r2SCAN with HSE06 band edges run on LiAsSe2 in Cc, As vacancy finished: zero phonon line (hole capture at charge 0) = 0.80 eV, relaxation energy (hole capture at charge 0) = 0.36 eV, mean phonon energy (hole capture at charge 0) = 14 meV, lower bound on the Huang Rhys factor (hole capture at charge 0) = 25.3, classical barrier to nonradiative capture (hole capture at charge 0) = 0.14 eV, emission peak if radiative (hole capture at charge 0) = 0.45 eV
r2SCAN run on YAg2In in Fm-3m, neutral Y vacancy, Y-rich finished: unrelaxed formation energy = 2.88 eV, change of net moment = 0.0 μB
r2SCAN with HSE06 band edges run on α-PbO2-type GeO2 in Pbcn, N on O's site finished: transition level above valence band (0/-1) = 2.88 eV, transition level below conduction band (0/-1) = 1.10 eV
r2SCAN+U run on Ca3Mn2O6 in I4/mmm, (001) surface, ending in O over Ca, from the bulk band edges finished: ionization potential = 4.61 eV
r2SCAN run on AgGa0.367In0.633O2 in R-3m, configurationally random alloy finished: mixing energy = 19.4 meV/atom, interaction parameter = 0.335 eV per shared site, density = 7.23 g/cm³, volume above Vegard's law = -0.1 %
r2SCAN+rVV10 run on Cd0.257Zn0.743Te in F-43m, random alloy finished: mean nearest neighbour distances (Cd–Te) = 2.80 Å, mean nearest neighbour distances (Zn–Te) = 2.64 Å
r2SCAN run on (10-11)-oriented trigonal Ru2CaO6 surface in P-31m, O-terminated, with O and Ru beneath, from the bulk band edges finished: electron affinity = 5.14 eV
r2SCAN run on (001)-oriented tetragonal Al3Rh4Ni surface in P4/mmm, terminated by 2 Rh, with 2 Al beneath finished: work function = 4.16 eV